Simulation summary

Within r2SCAN, of the electrons alone, at long wavelengths, NaIF4 (I4/mcm) is found to have a refractive index of 1.574 and a birefringence of 0.065.

Within r2SCAN, of the electrons alone, at long wavelengths, Pb2GaF7 (Fm-3m) is found to have a refractive index of 2.280 and a birefringence of 0.000.

Sr3O(O2)2 (C2/m) was studied in r2SCAN, of the electrons alone, at long wavelengths, where its refractive index equals 1.799 and its birefringence equals 0.074.

NaBaPtH5 (Imm2) was studied in r2SCAN, of the electrons alone, at long wavelengths, where its refractive index equals 2.159 and its birefringence equals 0.297.

BeGeF4 (P21) was studied in r2SCAN, of the electrons alone, at long wavelengths, where its refractive index equals 1.537 and its birefringence equals 0.073.

LiLuO2 (I41/amd) was studied in r2SCAN, of the electrons alone, where its refractive index equals 1.910 and its birefringence equals 0.016.

Within r2SCAN, of the electrons alone, at long wavelengths, Li3VS4 (I-42m) is found to have a refractive index of 2.150 and a birefringence of 0.011.

hexagonal lanthanum oxysulfide (#164) was studied in r2SCAN, of the electrons alone, at long wavelengths, where its refractive index equals 2.206 and its birefringence equals 0.016. Measurements on La2O2S (P-3m1) find a refractive index of 2.21.

ilmenite-type CuVO3 (#148) was studied in r2SCAN, of the electrons alone, at long wavelengths, where its refractive index equals 4.196 and its birefringence equals 0.573.

double perovskite barium indium niobate was studied in r2SCAN, of the electrons alone, at long wavelengths, where its refractive index equals 2.129 and its birefringence equals 0.000.

Within LDA, of the electrons alone, at long wavelengths, Be(SCN)2 (C2) is found to have a refractive index of 1.884 and a birefringence of 0.452.

Within r2SCAN, of the electrons alone, at long wavelengths, orthorhombic KLu2F7 (#65) is found to have a refractive index of 1.454 and a birefringence of 0.015.